We ran HSE06 hybrid DFT on substitutional Al on the Si site near the interface of SiO2 on the polar faces of Al0.25Ga0.75N (a-SiO2, 1.7 Å from interface 1 on metal-polar Al0.25Ga0.75N(0001), site with 4 O neighbours) (remark: one site in one model; involves a charge at which the stack's own anions bond to each other; this method missed its lab check) and found that its effective correlation energy U_eff at charge state 0 is 0.30 eV.
When V_O near the SiO2/4H-SiC(1-100) interface (interface 1, depth 2.0 Å into a-SiO2, 2 silicon neighbors) is calculated with TASK (remark: one site in one model; a nearby site is lower; a lower state of another sort isn't counted; the same calculation in HSE06 missed its lab check), the effective correlation energy U_eff at charge state +1 is -0.75 eV.
When As on Si's site near the interface of SiO2 on Si3N4 (1.1 Å into the amorphous SiO2 from interface 2, at a site bonded to 1 N + 3 O) is calculated with r2SCAN meta-GGA (remark: one site in one model; the same calculation in HSE06 missed its lab check), the effective correlation energy U_eff at charge state 0 is 0.42 eV.
We ran r2SCAN meta-GGA on interstitial O close to the interface of Al2O3 on the As-terminated (001) surface of In0.5Ga0.5As (0.2 Å into the In0.5Ga0.5As from interface 1, the upper As-terminated (001) face of In0.5Ga0.5As against Al2O3, bonded to 1 Al + 1 As at charge +2, bonded to 1 Al + 1 As at charge 0) (remark: one site in one model; includes a wider rearrangement of the stack; the same calculation in HSE06 missed its lab check) and found that its effective correlation energy U_eff at charge state +1 is -0.08 eV.
When an Al vacancy near the interface of pseudomorphic Al0.25Ga0.75N on GaN(0001) (in Al0.25Ga0.75N, 1.0 Å from interface 2 (GaN (000-1), N face, against Al0.25Ga0.75N), 4 N neighbours) is calculated with HISS (remark: one site in one model; the defect moves or rebonds away from this site; a broken-symmetry spin state; the same calculation in HSE06 missed its lab check), the effective correlation energy U_eff at charge state +2 is -1.27 eV and the effective correlation energy U_eff at charge state +1 is 1.13 eV.
When a Ga vacancy near the interface of pseudomorphic Al0.5Ga0.5N on GaN(0001) (4.1 Å into the Al0.5Ga0.5N from interface 1, the Ga face, (0001), of GaN against Al0.5Ga0.5N, at a site bonded to 4 N) is calculated with HISS (remark: one site in one model; the defect moves or rebonds away from this site; not converged with the cell's size; the same calculation in HSE06 missed its lab check), the effective correlation energy U_eff at charge state +3 is 0.87 eV.
When an As vacancy near the interface of pseudomorphic In0.5Ga0.5P on GaAs(001) (2.1 Å into the GaAs from interface 1, site bonded to 4 Ga) is calculated with TASK (remark: one site in one model; the same calculation in HSE06 missed its lab check), the effective correlation energy U_eff at charge state +2 is -0.36 eV, the effective correlation energy U_eff at charge state +1 is 1.10 eV and the effective correlation energy U_eff at charge state 0 is 0.00 eV.
We ran HISS on a Si vacancy near the interface of Si3N4 on Si(001) (9.3 Å into the Si from interface 1, at a site bonded to 4 Si) (remark: one site in one model; a nearby site is lower; a lower state of another sort isn't counted; the same calculation in HSE06 missed its lab check) and found that its effective correlation energy U_eff at charge state +1 is 0.63 eV.